Simulation summary

Q: What does transition-state theory on RPBE with PBEsol's prefactor give for Ti/Rh(111) (single adatom, B step, triangular microfacet) (remark: the same calculation in r2SCAN+rVV10 missed its lab check on barriers; only a scale, as the barrier is under 3 kT)?
A: The ledge-diffusion hop rate per path along the step bottom at 250 °C is 8.6e+10 s⁻¹ and the ledge-diffusion hop rate per path along the step bottom at 400 °C is 1.6e+11 s⁻¹.

Task: estimate the transition-state theory on r2SCAN+rVV10 with PBEsol's prefactor result for a single Cu adatom at a close-packed step on vicinal Pd(100) (remark: this method missed its lab check on barriers; the slab's magnetism may be an artefact).
Answer: ledge-diffusion hop rate per path along the step bottom at 25 °C 5900 s⁻¹, ledge-diffusion hop rate per path along the step bottom at 100 °C 360000 s⁻¹, ledge-diffusion hop rate per path along the step bottom at 250 °C 3.9e+07 s⁻¹ and ledge-diffusion hop rate per path along the step bottom at 400 °C 5.2e+08 s⁻¹

Task: estimate the transition-state theory on PBEsol result for a single Ti adatom at a close-packed step of V(110) (remark: the same calculation in r2SCAN+rVV10 missed its lab check on barriers).
Answer: ledge-diffusion hop rate per path along the step bottom at 25 °C 1.3e+09 s⁻¹, ledge-diffusion hop rate per path along the step bottom at 100 °C 6.1e+09 s⁻¹, ledge-diffusion hop rate per path along the step bottom at 250 °C 3.4e+10 s⁻¹ and ledge-diffusion hop rate per path along the step bottom at 400 °C 9e+10 s⁻¹

Task: estimate the transition-state theory on PBEsol with r2SCAN+rVV10's prefactor result for a single Sn adatom at a close-packed step on vicinal Ag(100) (remark: the same calculation in r2SCAN+rVV10 missed its lab check on barriers).
Answer: ledge-diffusion hop rate per path along the step bottom at 25 °C 5e+06 s⁻¹, ledge-diffusion hop rate per path along the step bottom at 100 °C 6.8e+07 s⁻¹, ledge-diffusion hop rate per path along the step bottom at 250 °C 1.3e+09 s⁻¹ and ledge-diffusion hop rate per path along the step bottom at 400 °C 7e+09 s⁻¹

Task: estimate the transition-state theory on r2SCAN+rVV10 result for a single In adatom at a close-packed step on vicinal Au(100) (remark: this method missed its lab check on barriers).
Answer: ledge-diffusion hop rate per path along the step bottom at 25 °C 2.1e+07 s⁻¹, ledge-diffusion hop rate per path along the step bottom at 100 °C 2.2e+08 s⁻¹, ledge-diffusion hop rate per path along the step bottom at 250 °C 3.3e+09 s⁻¹ and ledge-diffusion hop rate per path along the step bottom at 400 °C 1.5e+10 s⁻¹